Computed values

- aqueous species GaBr<sub>2</sub>(H<sub>2</sub>O)<sub>4</sub>⁺, octahedral, singlet: ωB97M-V/SMD//B3LYP-D4 with no outer waters q<sub>IAO</sub>(Ga) 0.95 e, average Br ligand charge (IAO) -0.42 e, average net charge per water ligand from IAO population analysis 0.22 e, highest IAO charge on any H atom 0.448 e